At the RPBE level, Hf at the Σ17(410)[001] STGB in fcc Cu (1 solute atom per 0.79 nm²) (remark: only its sign in r2SCAN was checked against measurements) shows a Rice-Wang embrittlement energy per solute atom, signed negative for embrittlers and positive for cohesion enhancers, solute at its lowest-energy site on either fracture surface of 0.97 eV.
According to DFT-r2SCAN, Bi solute at the Σ13 (510)/[001] symmetrical tilt grain boundary of bcc Mo (1 solute atom per 0.76 nm²) (remark: only its sign was checked against measurements) has a solute-induced change in the work of separation per solute atom in the Rice-Wang model, solute staying where cleavage leaves it (negative = embrittling) of -2.63 eV and a segregation-induced change in ideal work of fracture per unit area, solute staying at its as-cleaved site of -0.55 J m⁻².